Computed values

crystal & space group & system & theory & remark & result \\
\hline
In-Ga-Zn oxide (amorphous, 3:2:1 metal atomic ratio) & - & O atom (bonded to 2 In and 1 Ga at 1.88 to 2.10 Å), defect-free, quenched sample 8 & r2SCAN with semicore states & such values missed their lab check; a learned potential made the glass & ¹⁷O quadrupolar coupling constant C_Q 3.77 MHz \\
initially bare Al(111), then modified (added Cl: 14.5 per nm²) & - & recoil ejection of Cl from the surface, kick along the outward normal to the Cl atom, which has 1 Cl-Al bond to the surface and is outermost, 0.83 nm² cell at 0 K, one trajectory after a recoil of 4.307 eV, the departing fragment being the kicked atoms with any ligands that hung on them, less any that have broken away & r2SCAN molecular dynamics & - & normal-component kinetic energy of the leaving fragment at 10.69 fs 3.57 eV; normal-component kinetic energy of the leaving fragment at 23.99 fs 2.19 eV; normal-component kinetic energy of the leaving fragment at 41.52 fs 0.79 eV; normal-component kinetic energy of the leaving fragment at 165.02 fs 0.26 eV; normal-component kinetic energy of the leaving fragment at 212.95 fs 0.88 eV; normal-component kinetic energy of the leaving fragment at 229.14 fs 1.54 eV \\
V_O with 2 added H near the a-SiO2/a-InGaZnO4 interface & - & 3.1 Å into the amorphous InGaZnO4 from interface 2 & r²SCAN & one site in one model; a lower structure may be missing; the passivant doesn't stay bonded at the defect; an unsure charge correction; not checked against measurements & defect passivation energy, H2 molecule reference, mid-gap Fermi level of amorphous InGaZnO4 (negative = energy released) -2.49 eV \\
reaction Hf(MeCp)2(CH3)* → Hf(MeCp)(CH3)* + (MeCp)* on Hf/N-terminated HfN(100) & - & - & rev-vdW-DF2 & DFT didn't follow the whole path & hafnium-carbon distance in the activated complex (bond being broken) 3.05 Å; imaginary frequency of the transition state (magnitude, rigid slab) 67 cm^-1; net QTAIM charge on the adsorbate in the transition state -0.96 e; E_ZPE(TS) − E_ZPE(IS) -0.16 eV \\
Cl elimination from adsorbed SiH2Cl2 to adsorbed SiH2Cl on Si-terminated IrSi(011) (lattice axes b < a < c) carrying 7.6 preadsorbed Si/nm² & - & 1.57 nm² cell & RPBE//rev-vdW-DF2 & the surface itself rearranges & reverse activation energy relative to the separately adsorbed products 1.55 eV \\
substrate-free HfO2 film with a thickness of 5 cation layers, cut parallel to the (111) plane of the polar Pca21 crystal & - & polar axis c, 1×2 cell, with 1 × (O²⁻ added on the positive face and O²⁻ taken off on the negative face) per 90 Å² cell & r2SCAN on r2SCAN+rVV10 geometries & not checked against measurements & energy change ΔE on adding charges to the faces of the bare film, per pair (negative if exothermic) -0.841 eV; vacuum level (VL) offset of the +P face with respect to the −P face 0.41 eV \\
gas-phase dissociation Y(NMe2)2(OH) → Y(NMe2)2 + OH & - & - & CCSD(T)//ωB97X-D3(BJ) & not checked against measurements & bond dissociation energy (BDE) at 0 K 5.41 eV \\
Rh(hfac)(CO)2 adsorbed on Rh(211) precovered with 5.6 NH per nm² & - & 1.78 nm² cell, hfac: hexafluoroacetylacetonate & r2SCAN+rVV10//rev-vdW-DF2 & the same calculation in rev-vdW-DF2 missed its lab check on clean surfaces; the slab's lower magnetic state isn't used; it binds differently on the clean surface & change in E_ads with respect to the pristine surface (positive = less strongly bound) 1.32 eV \\
GaAs & - & rhodium interstitial, in its lowest form at each charge & r²SCAN & - & trap level Et − Ev (+1/0) 0.59 eV; shift per unit pressure of the (+1/0) defect level measured from the valence band edge, ET − EV -2 meV/GPa; linear pressure coefficient of E_CBM − ε(+1/0) 113 meV/GPa \\
Nb4N3 & I4/mmm & Fe migration by the vacancy mechanism, on Nb's site, paired with a vacancy of Nb, rich limits set by the pure elements or spontaneous vacancies, ignoring other compounds & RPBE on r2SCAN geometries & the same calculation in r2SCAN missed its lab check; diffusion in real samples may be far faster & activation energy for diffusion including vacancy formation in the niobium-rich limit 4.39 eV; activation energy for diffusion including vacancy formation in the nitrogen-rich limit 3.02 eV \\
α-quartz SiO2 & - & phosphorus–hydrogen defect pair (P_Si–H_i), net spin 0 μB at charge 0 and 1 μB at charge -1 & HSE06 & one charge is never the lowest (negative U) & configuration coordinate displacement ΔQ for the 0/-1 transition 5.60 amu^½ Å; peak atomic displacement for the 0/-1 charge-state pair 0.64 Å \\
gas-phase dissociative ionization e⁻ + MoO(NMe2) → MoO + NMe2⁺ (rearranged) + 2 e⁻ & - & - & ωB97M-V//ωB97X-D3(BJ) & not checked against measurements & 0 K thermochemical threshold energy 9.32 eV \\